[DFT (r2SCAN)] Sn2AlGaCa3 (space group Imm2): dNN(Ga–Al) = 2.43 Å, dNN(Al–Sn) = 2.67 Å, dNN(Ga–Sn) = 2.67 Å, dNN(Ca–Ga) = 3.23 Å, dNN(Ca–Al) = 3.26 Å
[DFT (r2SCAN)] ZnHg2BaF8 (space group P2/m): dNN(Zn–F) = 2.03 Å, dNN(Hg–F) = 2.24 Å, dNN(Ba–F) = 2.59 Å
[DFT (r2SCAN)] In4IrY (space group Pmma): dNN(Ir–In) = 2.62 Å, dNN(Y–Ir) = 2.91 Å
[DFT (r2SCAN)] Ce2NiSe4 (space group P21/m): dNN(Ni–Se) = 2.30 Å, dNN(Ce–Se) = 2.96 Å
[DFT (r2SCAN)] MoCd3Na4O8 (space group R-3m): dNN(Mo–O) = 1.95 Å, dNN(Cd–O) = 2.20 Å, dNN(Na–O) = 2.33 Å
[r2SCAN+rVV10] ErCsSiS4 (space group P212121): dNN(Si–S) = 2.10 Å, dNN(Er–S) = 2.73 Å, dNN(Cs–S) = 3.40 Å
[r2SCAN+rVV10] C4H10Bi (space group P21/c): dNN(C–H) = 1.09 Å, dNN(C–Bi) = 2.29 Å
[DFT (r2SCAN)] FeLaGe2 (space group P-1): dNN(Fe–Ge) = 2.40 Å, dNN(La–Fe) = 3.18 Å